Formula, Case, Theory, Remark, Atomic s spin population ρs in the PAW sphere [electrons], α minus β p-electron population in the atom's PAW sphere [electrons]
amorphous form of InGaZnO4, "O atom (neighbours Ga at 1.88 Å (which has 3 O), Zn at 1.97 Å (4 O), Zn at 2.03 Å (5 O), In at 2.20 Å (5 O); 3.29 Å from the defect) at an O vacancy holding one H (charge 0; as H on metal; the missing O was bonded to 1 In, 1 Ga and 2 Zn; nearest metals Zn at 2.0 Å, Zn at 2.0 Å, Ga at 2.5 Å, In at 2.6 Å and Ga at 3.3 Å)", LAK on r2SCAN geometries, a learned potential made the glass; this form is never the stable one in HSE06, 0.006, 0.052